First-principles data

We ran r²SCAN on a Ga atom (bonded to 4 O; 2.69 Å from the defect) at interstitial H (charge +1; as a hydroxyl; nearest metals Ga at 2.3 Å, Ga at 2.7 Å, Zn at 2.7 Å, In at 2.8 Å and Zn at 3.0 Å) in InGaZnO₄ (amorphous, quench rate = 270 K/ps) (remark: not checked against measurements; a learned potential made the glass; without the cell's charged background, about 0.2 eV higher per unit of positive charge; with the core hole its sign may differ) and found that its initial-state Ga 1s core-level binding energy shift relative to the Ga average in the defect-free film is 0.14 eV and its initial-state contribution to the Ga 1s binding energy shift, referenced to the same atom with no defect present is 0.20 eV. We ran HSE06 ΔSCF on r²SCAN+rVV10 geometries on a C atom (in C4H10Ga; bonded to 2 H, C and Ga; one of 2 alike) of reacted GaEt3 (split into C4H10FGa (with F from the slab, with no bond to the surface) and C2H5 (on Si)) on F-covered Si(100)-p(2×1) with all dimers doubly occupied (one F per dimer Si) (coverage 0.85 per nm²) (remark: not checked against measurements; other products may be lower) and found that its core-level C 1s binding-energy shift (relative to C bonded to 2 H, C and Ga in gaseous GaEt3) is 0.27 eV. We ran rev-vdW-DF2//r²SCAN+rVV10 on the reaction N-H* + SiH3Cl → N-SiH3* + HCl on amorphous Si₂N₂O slab bearing NH₂ (1.7 nm⁻²), OH (3.4 nm⁻²) and NH (3.4 nm⁻²) (1.18 nm² cell) (remark: not checked against measurements; its edge-sharing tetrahedra may be unusually reactive; one patch of a glass that a learned potential made; the adsorbed by-product has given its proton to another atom; the slab has a lower form) and found that its reaction energy before product desorption, relative to the separated reactants is -0.52 eV and its product desorption energy is 0.92 eV. We ran r²SCAN+rVV10 on O2 on S's site in free-standing monolayer 1T-HfS2 (remark: not checked against measurements) and found that its E_f(q=0), references O₂ gas and α-S is -3.69 eV. We ran ωB97M-V/SMD//B3LYP-D4 on the aqueous cleavage of the Ge-O bond of GeH2(GeH3)-OH (a cluster model of germanium) by HF with H3O⁺ (3 further explicit waters, etchant at 1 mol/L, its parts already together, associative path) (remark: this method missed its lab check; no saddle was found, so a constrained structure stands in for it) and found that its ΔE(TS2, Ge–O cleavage) relative to separated reactants is -48.1 kJ mol⁻¹. We ran HSE06 on r²SCAN geometries on a Zn atom (bonded to 4 O; 2.91 Å from the defect) at an O vacancy (charge 0; the missing O was bonded to 1 In, 1 Ga and 2 Zn; nearest metals Ga at 1.7 Å, In at 1.9 Å, Zn at 2.4 Å, Zn at 2.9 Å and Zn at 2.9 Å) in non-crystalline In–Ga–Zn oxide with [In]:[Ga]:[Zn] = 3:1:2 (remark: such values missed their lab check; a learned potential made the glass; includes a lasting rearrangement of the glass) and found that its ⁶⁷Zn C_Q is 19.9 MHz. When the aqueous equilibrium C3H7NO2S ⇌ C3H6NO2S⁻ + H⁺ (ligand, in any protonation state: L-cysteinate) is calculated with r²SCAN-D4/SMD//B3LYP-D4 with no outer waters and a literature proton hydration energy (remark: the same calculation in ωB97M-V/SMD missed its lab check; the method's mean absolute error on like measurements is 3.4 log units), the dissociation constant (pKa, 25 °C) is 10.8. When a surface F atom (bonded to Si, and to Al of the adsorbate; 0.4 Å below the adsorbate-free surface's top heavy atom) beside intact adsorbed AlCl3 on F-terminated α-cristobalite SiO₂(101) (4.9 F/nm²) (coverage 0.61 per nm²) is calculated with r²SCAN+rVV10, the r(F-Si) is 1.64 Å and the F–Al bond length to the adsorbate is 1.98 Å. We ran HSE06 ΔSCF on r²SCAN+rVV10 geometries on an O atom (in a molecule with no bond to the surface; bonded to C; accepting an H bond from N) of intact adsorbed acetic acid on β-Si₃N₄ (0001) facet functionalized with NH₂ at 6.0/nm² and NH at 6.0/nm² (coverage 0.67 per nm²) (remark: its lab check passed, but had no case like this) and found that its O 1s core-electron binding energy (CEBE) from the adsorbate-free substrate's vacuum level on a scale anchored to one measured line is 535.81 eV. We ran LAK ΔSCF on r²SCAN geometries on an O atom (bonded to 1 Si at 1.67 Å and 2 Hf at 2.11 to 2.28 Å; bonded to the added Si; 2.0 Å into the monoclinic HfO2(010) from the electrode's outer plane) at Si on Ti's site (0.4 Å outside the electrode's outer plane) in a stack of monoclinic HfO₂(010) slab contacted on both sides by TiN(001), with a surplus of 3.7 O atoms nm⁻² (remark: atoms' shifts narrowly missed their lab check; one small model of the interface; the shift's zero is unsure by a few tenths of an eV) and found that its O 1s CLS vs. the average BE 3–5.5 Å from the metal in defect-free m-HfO₂(010) is 0.67 eV. When the aqueous cleavage of the Si-O bond of Si(OH)3-OB(OH)2 (a cluster model of borosilicate glass) by acid hydrolysis with H3O⁺ (3 further explicit waters, etchant at 1 mol/L, associative path) is calculated with LC-ωPBE-D3(BJ)/SMD//B3LYP-D4 (remark: this method missed its lab check; probably too high, as the hydronium must stay beside the bond), the relative Gibbs energy of the pre-reactive complex (25 °C, separated reactants as zero) is 34.1 kJ mol⁻¹, the relative Gibbs energy of TS1 (Si-O bond forming and H transfer, 25 °C, separated reactants taken as zero) is 85.7 kJ mol⁻¹, the free energy of the adduct intermediate relative to the isolated reactants at 25 °C is 69.1 kJ mol⁻¹, the Gibbs free energy of TS2 (Si–O bond cleavage with H transfer) relative to the separated reactants at 25 °C is 85.4 kJ mol⁻¹ and the ΔG(separated reactants → product complex) at 25 °C is 39.4 kJ mol⁻¹. When a Mo atom (in Cl3MoO; bonded to O and 3 Cl, and to 2 Ir of the surface) of reacted MoOCl4 (split into Cl3MoO (on Ir) and Cl (on Ir)) on pristine iridium (111) substrate (coverage 0.98 per nm²) is calculated with r²SCAN+rVV10 (remark: other products may be lower), the r(Mo-O) is 1.77 Å, the distance from Mo to its nearest bonded Cl neighbour is 2.29 Å, the longest Mo-Cl bond distance is 2.51 Å, the shortest Mo–Ir_surf bond distance is 2.39 Å, the distance from Mo to the farthest surface Ir atom bonded to it is 3.03 Å and the height above the topmost non-hydrogen atom of the adsorbate-free surface is 2.2 Å. When the intermediate in the aqueous cleavage of the Si-O bond of Si(OSi(OH)3)2(OH)-OSi(OH)3 (a cluster model of SiO2) by water (3 further explicit waters, in pure water, associative path; at this point: adduct) is calculated with B3LYP-D4/C-PCM, the distance between the central Si and the leaving O is 1.677 Å. We ran r²SCAN on MoP (P6̄m2) (WC-type structure, in tension along [2-1-10], other stresses relaxed) and found that its minimum eigenvalue of the acoustic tensor at 12.5% tensile strain is 44.2 GPa. We ran HSE06 on r²SCAN geometries on a Zn atom (neighbours O at 1.92, 1.97, 2.00 and 2.02 Å; nearest metal Zn at 3.08 Å; 4.44 Å from the defect) at an O vacancy (charge +1; the missing O was bonded to 2 Ga and 1 Zn; nearest metals Ga at 1.9 Å, Zn at 2.3 Å, Ga at 2.4 Å, Ga at 2.9 Å and Ga at 3.3 Å) in amorphous gallium-zinc oxide (2:1 Ga:Zn) (remark: not checked against measurements; a learned potential made the glass; the isotropic part lacks core polarization; this form is never the stable one in HSE06) and found that its isotropic ⁶⁷Zn hyperfine coupling constant is 20.3 MHz, its smallest-magnitude principal component of the zinc-67 hyperfine interaction is 19.4 MHz, its principal ⁶⁷Zn HFCC (middle in magnitude) is 19.6 MHz and its principal value of A(⁶⁷Zn) with the largest magnitude is 21.9 MHz. When gaseous Al(acac)3 (name: tris(acetylacetonato)aluminium) is calculated with ωB97M-V without VV10//ωB97X-D3(BJ) (remark: not checked against measurements), the electronic contribution to the mean static polarizability is 34.0 Å3. We ran r²SCAN ΔSCF on r²SCAN+rVV10 geometries on a surface Al atom (bonded to 3 O, and to Cl of the adsorbate; 0.2 Å above the adsorbate-free surface's top heavy atom; one of 2 alike) beside intact adsorbed SiH2Cl2 on clean (0001)-oriented α-Al₂O₃ surface (coverage 0.73 per nm²) (remark: its lab check passed, but had no case like this; at best metastable, as a reacted form is lower) and found that its Al 2p3/2 binding energy shift relative to the substrate peak is 0.22 eV, its Al 2p3/2 BE shift from the substrate line (initial-state part only) is -0.12 eV and its final-state component of the Al 2p3/2 CLS (referenced to the substrate line) is 0.34 eV. We ran RPBE ΔSCF on r²SCAN+rVV10 geometries on pristine β-Mo₂N(001) (remark: its lab check passed, but had no case like this; its calibration, in a metal, may not carry over) and found that its bulk Mo 3d5/2 binding energy (interior line, referenced to the Fermi level, calibrated to one measured line) is 228.29 eV. We ran ωB97M-V//ωB97X-D3(BJ) on dissociative electron ionization of gaseous Ru(OAc) to rearranged OAc⁺ + Ru + 2e⁻ (remark: not checked against measurements; an atom's spin-orbit lowering may be too small) and found that its minimum energy thermochemically required for the reaction at 0 K is 11.53 eV. We ran PBE0-D3(BJ)/SMD//B3LYP-D4 on Si–Si bond cleavage in the silicon cluster model SiH₂(SiH₃)-SiH₃ by aqueous HO₂⁻ with the O–O bond left intact (3 further explicit waters, etchant at 1 mol/L, associative path) (remark: this method missed its lab check; in ωB97M-V/SMD it lies below a neighboring minimum, so is no barrier from that side) and found that its Gibbs free energy of TS3 (H transfer) relative to the separated reactants at 25 °C is 58.9 kJ mol⁻¹. We ran r²SCAN with semicore states on an O atom (bonded to 1 In and 3 Zn at 1.93 to 2.11 Å) in non-crystalline In–Ga–Zn oxide with [In]:[Ga]:[Zn] = 1:1:2 (defect-free, quenched sample 6) (remark: such values missed their lab check; a learned potential made the glass) and found that its ¹⁷O NMR quadrupolar coupling parameter C_Q is -2.61 MHz. When one CO2 molecule in a-C:H network whose H atomic fraction is 36% (represented by C₉₆H₅₄) is calculated with r²SCAN on r²SCAN+rVV10 geometries (remark: not checked against measurements; the glass is a bond-switching model; for the intact gas, which may also react with the glass), the energy of solution at the energetically preferred site (w.r.t. the free gas, negative means bound, median of 5 model cells) is -0.10 eV. When CaTiO₃ in its perovskite form ((001) film at -2% biaxial strain, space group Pm, pseudocubic axes a ≤ b) is calculated with GGA-PBEsol (remark: the same calculation in r2SCAN+rVV10 missed its lab check; the cell is polar, so this may be a frozen ferroelectric's response; r2SCAN+rVV10 missed a lab check of how strain shifts anatase's soft mode), the soft TO mode frequency for E ∥ a is 155 cm^-1, the soft phonon frequency for polarization along b is 142 cm^-1, the soft-mode wavenumber along c is 132 cm^-1, the Δε_soft/ε_ion along a is 0.12, the relative weight of the soft mode in the phonon part of the permittivity (E ∥ b) is 0.26 and the proportion of the ionic dielectric response along c arising from the soft phonon is 0.34. When the complex formed by O substituting for P and Zn substituting for Ga in 3C-GaP (net spin 1 μB at charge -1 and 0 μB at charge -2) is calculated with HSE (remark: one charge is never the lowest (negative U); the pair isn't bound at some charges; one vibration describes it poorly; such barriers missed their lab check, and real ones can be far lower), the classical barrier for electron capture at charge state -1 (configuration-coordinate diagram) is 0.03 eV. When gaseous Sn(OMe)4 (name: tetramethoxotin) is calculated with ωB97M-V without VV10//ωB97X-D3(BJ) (remark: not checked against measurements), the electronic contribution to the mean static polarizability is 15.3 Å3. When the reaction Si-CH3 + HBr → Si-Br + CH4 of one molecule with one Si-CH3 bond in Si₂₇C₁₈O₄₅H₅₄ model of organosilicate glass (SiCOH) with a methyl-to-silicon ratio of 2:3 (at one 1.83 Å bond picked for a low transition state, with the attacked Si bonded to 3 O and 1 C, and the leaving C to 3 H and 1 Si at angles of 110°, 110° and 113° to the bond) is calculated with r²SCAN on r²SCAN+rVV10 geometries (remark: the same calculation in r2SCAN+rVV10 missed its lab check on reaction energies; the glass is a bond-switching model), the ΔE_rxn (vs. free molecule + empty glass, by-product removed to the gas phase, negative = favourable) is -0.93 eV. We ran HSE on interstitial N in zinc-blende GaAs (F-43m) (charge 0, spin 1/2, about C2v symmetry, nucleus: As with 1 N at 1.78 Å and 2 Ga at 2.41 Å, with the most spin) (remark: the isotropic part lacks core polarization; in a test radical the isotropic part was over 25% off the all-electron value) and found that its ⁷⁵As hyperfine principal component A_1 (ordered by increasing magnitude) is -119 MHz, its ⁷⁵As principal hyperfine coupling constant of intermediate magnitude is -128 MHz and its ⁷⁵As A-tensor principal value A_3 (ordered by increasing magnitude) is 561 MHz. When the protonolysis reaction In(CH₃)₃(g) + CH₃OH(g) → In(CH₃O)(CH₃)₂(g) + CH₄(g) is calculated with ωB97M-V//ωB97X-D3(BJ), the quantum tunnelling correction factor at 100 °C from the Eckart model for the highest transition state is 3.4, the quantum tunnelling correction factor at 200 °C from the Eckart model for the highest transition state is 2.1, the quantum tunnelling correction factor at 300 °C from the Eckart model for the highest transition state is 1.7 and the quantum tunnelling correction factor at 400 °C from the Eckart model for the highest transition state is 1.4. We ran HSE06 on r²SCAN geometries on an In atom (neighbours O at 2.13, 2.13, 2.14, 2.17 and 2.22 Å; nearest metal In at 3.19 Å; 2.17 Å from the defect) at an O vacancy (charge +1; the missing O was bonded to 3 In; nearest metals In at 1.9 Å, In at 2.1 Å, In at 2.2 Å, Zn at 3.5 Å and Zn at 3.6 Å) in amorphous indium-zinc oxide (2:1 In:Zn) (remark: a learned potential made the glass; the structure isn't a minimum in HSE06; it may ionize in a larger cell; this form is never the stable one in HSE06) and found that its integrated s spin density within the atom's PAW sphere is 0.011 electrons, its p-orbital spin population in the atom's PAW sphere is 0.007 electrons and its spin-up minus spin-down d occupation in the atom's PAW sphere is 0.004 electrons. When the gas-phase reaction Al(hfac)Cl2 → Al(CF3C(O)CHCO)Cl2 + CF3 (hfac: hexafluoroacetylacetonate) is calculated with CCSD(T)//PBE0-D3(BJ) (remark: not checked against measurements), the molar enthalpy of reaction at 298 K is 394.8 kJ mol⁻¹. We ran r²SCAN+rVV10 on a surface Si atom (bonded to 3 Co and 3 Si, and to N of the adsorbate; 0.1 Å below the adsorbate-free surface's top heavy atom) beside intact adsorbed NH3 on CoSi₂(111) (bare, Si-Co-Si termination) (coverage 0.91 per nm²) and found that its r(Si-Co) is 2.27 Å, its shortest Si–Si bond length is 2.55 Å, its largest bonded Si–Si distance is 2.56 Å and its Si–N bond length to the adsorbate is 1.95 Å. We ran r²SCAN+rVV10 on EtOH adsorbed on a free monolayer of WSe2 (coverage 0.66 per nm², intact) and found that its d_min(H_ads···Se_surf), nonbonded is 3.05 Å.